First-principles data

[r²SCAN+rVV10] α-cristobalite SiO2(101) with surface densities of 2.4 × 10^14 cm⁻² OSiMe3 and 2.4 × 10^14 cm⁻² OH, etch step (*O)Si(CH3)3 + SF4(g) → (*O)SiF(CH3)2 + CH3(SF3)(g) (SF4 replacing CH3), 1.63 nm² surface cell: length of the new Si-F bond in the product = 1.60 Å
[r²SCAN+rVV10] (2×1) Si(100) with H on every dimer atom, one each, etch step (*O)(*Si)(*SiH)SiF + HF(g) → (*O)(*Si)SiF2 + *SiH2 (HF breaking the Si-Si dimer bond; O inserted in one of its back bonds), 1.18 nm² surface cell: length of the new Si-F bond in the product = 1.59 Å, length of the new Si-H bond in the product = 1.48 Å
[r²SCAN+rVV10] NH2/NH-terminated β-Si3N4(0001) (6.0 and 6.0 nm⁻², respectively), etch step (*N)2(*NH)Si(NH2) + HF(g) → (*N)2SiF(NH2)···*NH2 (HF adding across the Si-N back bond (to *NH), with a neighbouring group of the surface as the proton's relay), 1.50 nm² surface cell: length of the new Si-F bond in the product = 1.76 Å, length of the new N-H bond in the product (shorter of two) = 1.01 Å, length of the new N-H bond in the product (longer of two) = 1.04 Å